Within r2SCAN+U, NaVO(AsO4) (No. 14) is found to have a quadrupole coupling size (V) of 3.40 MHz, a highest NQR line (V) of 0.727 MHz, a field gradient Vzz (As) of -1.49 ×10²¹ V/m², a field gradient's asymmetry (As) of 0.17, a quadrupole coupling size (As) of 11.2 MHz and a highest NQR line (As) of 5.61 MHz.
Within r²SCAN, BaPdGe3 (I4mm) is found to have a mean interband ε2 from 800 to 2500 nm of 28.
MnAl (manganese aluminum) (No. 62) was studied in r²SCAN, where its elastic constant (C11) equals 230 GPa, its elastic constant (C12) equals 57.9 GPa, its elastic constant (C13) equals 16.0 GPa, its elastic constant (C22) equals 241 GPa, its elastic constant (C23) equals 29.3 GPa and its elastic constant (C33) equals 238 GPa.
Within r2SCAN+rVV10 shifted to the HSE06 gap, the rubidium lithium uranium selenide RbLiU2Se5 (No. 140) is found to have a computed onset above band gap of 0.07 eV, an onset of direct absorption at 10 per μm of 1.43 eV, a direct absorption at 589 nm of 16 per μm and an efficiency of an ideal solar cell 0.5 μm thick by direct absorption of 30.1 %.
Cu2ZnSiSe4 (Pmn21) was studied in r²SCAN, where its electron effective mass equals 0.15 m_e.
TiO(SO4) (titanyl sulfate) (No. 62) was studied in r²SCAN, where its r2SCAN gap without the coupling equals 2.60 eV.
KSr3(CO3)4 (No. 155) was studied in r²SCAN, where its formation energy equals -2.16 eV/atom.
the strontium platinum arsenide SrPt5As2 (No. 71) was studied in r²SCAN, where its reflectance (450 nm) equals 45 %, its reflectance (550 nm) equals 49 %, its reflectance (633 nm) equals 49 % and its reflectance (650 nm) equals 50 %.